We ran r²SCAN on hexagonal Ru2Fe3Mn3Zr2Sc2 (P-6m2, no. 187) and found that its mean energy of a set of vacancies is 2.59 eV.